First-principles data

Crystal	Symmetry	Case	Theory	Remark	Result
RuCu₂Al	Pmmm, orthorhombic	-	HSE06	-	DOS within ~0.2 eV of E_F 0.242 states/eV per atom; Fermi-surface average of v_F 6.765 10⁵ m/s
ZrTa₇	P4/mmm, tetragonal	-	PBEsol	-	DOS within ~0.2 eV of E_F 1.499 states/eV per atom; arithmetic mean of the Voigt and Reuss shear moduli 54.17 GPa; Young's modulus (Voigt–Reuss–Hill average) 148.1 GPa; c11 265.6 GPa; c12 139.4 GPa; c13 156.9 GPa
LaScPt2Ga2	P-3m1	-	r2SCAN	-	DOS within ~0.2 eV of E_F 0.586 states/eV per atom; Drude plasma energy ħω_p averaged over directions 4.176 eV; ħω_p,ab 4.285 eV; Drude ħω_p (c-axis component) 3.949 eV; ρ × λ (directional average) 15.14 10⁻¹⁶ Ω m²; bulk resistivity × MFP, basal plane 15.98 10⁻¹⁶ Ω m²
SrAu₃Zn₂	P6/mmm, hexagonal	-	PBEsol	-	DOS within ~0.2 eV of E_F 0.396 states/eV per atom; arithmetic mean of the Voigt and Reuss shear moduli 28.29 GPa; Young's modulus (Voigt–Reuss–Hill average) 77.18 GPa; c11 117.4 GPa; c12 67.07 GPa; c13 88.74 GPa
In₄NAs₃	R3m, rhombohedral	-	PBEsol	-	DOS within ~0.2 eV of E_F 0.105 states/eV per atom
TaAlC₂	P4/mmm, tetragonal	-	AM05	-	DOS within ~0.2 eV of E_F 0.228 states/eV per atom; Fermi-surface average of v_F 5.120 10⁵ m/s
Ca₂LaS₃	P3̄m1, trigonal	-	LDA	-	DOS within ~0.2 eV of E_F 0.254 states/eV per atom
NbVCu₂Ge₄	P4mm, tetragonal	-	r2SCAN	-	DOS within ~0.2 eV of E_F 0.269 states/eV per atom
MgYZr2C	P4/mmm	-	AM05	-	DOS within ~0.2 eV of E_F 0.737 states/eV per atom
Hf₃W₂	R3̄m, rhombohedral	-	r²SCAN+SOC	-	DOS within ~0.2 eV of E_F 0.684 states/eV per atom
CrNi₂Ag	P4/mmm, tetragonal	at 10 GPa	LDA	-	DOS within ~0.2 eV of E_F 0.838 states/eV per atom; Fermi-surface average of v_F 3.504 10⁵ m/s
Nb₃MoO₆	R3, rhombohedral	-	r²SCAN+D3(BJ)	-	DOS within ~0.2 eV of E_F 0.643 states/eV per atom
Ti₆ZnSn₂	P6̄2m, hexagonal	-	HSE06	-	DOS within ~0.2 eV of E_F 0.667 states/eV per atom
HfSi₄C₅	Cm, monoclinic	in the unit cell of GeSi₄C₅	HSE06	-	DOS within ~0.2 eV of E_F 0.195 states/eV per atom
RuPt₂	P3̄m1, trigonal	-	r2SCAN	-	DOS within ~0.2 eV of E_F 1.234 states/eV per atom; Fermi-surface average of v_F 4.196 10⁵ m/s; arithmetic mean of the Voigt and Reuss shear moduli 111.5 GPa; Young's modulus (Voigt–Reuss–Hill average) 296.4 GPa; c11 455.4 GPa; c12 228.9 GPa
rock-salt ZrN	Fm3̄m, cubic	(110) biaxial strain, ε = -0.8%	AM05	-	DOS within ~0.2 eV of E_F 0.329 states/eV per atom; Fermi-surface average of v_F 10.20 10⁵ m/s
Ge	Cmcm, orthorhombic	-	optB88-vdW	-	DOS within ~0.2 eV of E_F 0.478 states/eV per atom; Fermi-surface average of v_F 12.90 10⁵ m/s
A15 Ta₃Au	Pm3̄n, cubic	-	PBEsol	-	DOS within ~0.2 eV of E_F 1.402 states/eV per atom; arithmetic mean of the Voigt and Reuss shear moduli 75.44 GPa; Young's modulus (Voigt–Reuss–Hill average) 203.2 GPa; c11 423.6 GPa; c12 119.5 GPa; c44 45.24 GPa
BaAgGaSn₂	I4mm, tetragonal	-	HISS	-	DOS within ~0.2 eV of E_F 0.185 states/eV per atom
Ti₄IrAu	P4/mmm, tetragonal	-	r²SCAN+SOC	doubtful: the average over energy may be far from the value at the Fermi level itself, and can even change the other way	DOS within ~0.2 eV of E_F 0.454 states/eV per atom
LiSi₂Sb₃	Imm2, orthorhombic	-	PBEsol	-	DOS within ~0.2 eV of E_F 0.153 states/eV per atom; arithmetic mean of the Voigt and Reuss shear moduli 17.18 GPa; Young's modulus (Voigt–Reuss–Hill average) 44.70 GPa; ν_H 0.301; polycrystalline longitudinal sound velocity 3.802 km s⁻¹; aggregate shear-wave velocity V_S 2.028 km s⁻¹
MgPd₃Ag₂	P3̄m1, trigonal	-	HSE06	-	DOS within ~0.2 eV of E_F 0.175 states/eV per atom
Zn₂PtAg	P4/mmm, tetragonal	-	HISS+SOC	-	DOS within ~0.2 eV of E_F 0.223 states/eV per atom
NbSi4C5	I-4m2	-	LDA	-	DOS within ~0.2 eV of E_F 0.302 states/eV per atom
Mg₅PdAl	P4/mmm, tetragonal	-	r²SCAN-L	-	DOS within ~0.2 eV of E_F 0.331 states/eV per atom
Cu3Au-type NbIr₃	-	(001) biaxial strain, ε = +0.75%	r2SCAN	-	DOS within ~0.2 eV of E_F 0.352 states/eV per atom; Fermi-surface average of v_F 6.489 10⁵ m/s; elastic strain energy 3.137 meV atom⁻¹; mean in-plane stress (negative in compression) 4.428 GPa
LaScAuSi₂	I4̄m2, tetragonal	-	HSE12s+SOC	-	DOS within ~0.2 eV of E_F 0.417 states/eV per atom
V₄ZnAlC₂	P6̄m2, hexagonal	in the unit cell of V₄AuAlC₂	PBEsol	-	DOS within ~0.2 eV of E_F 0.570 states/eV per atom
Li₂AuCu₃	P4/mmm, tetragonal	-	PBEsol	-	DOS within ~0.2 eV of E_F 0.305 states/eV per atom
Fe2Co3Sn	P-3m1	-	PBEsol+SOC	-	DOS within ~0.2 eV of E_F 1.106 states/eV per atom; maximum local spin moment 2.864 μ_B; maximum on-site orbital magnetic moment (absolute value) 0.071 μ_B
L12 Ni3Sn	Pm-3m	-0.8% uniaxial strain along [001]	HISS	-	DOS within ~0.2 eV of E_F 0.300 states/eV per atom; Fermi-surface average of v_F 3.281 10⁵ m/s; elastic strain energy 0.392 meV atom⁻¹; axial stress under uniaxial loading (tensile positive) -1.298 GPa
HfAu	P4/nmm, tetragonal	in the unit cell of TaAu	PBEsol	-	DOS within ~0.2 eV of E_F 0.612 states/eV per atom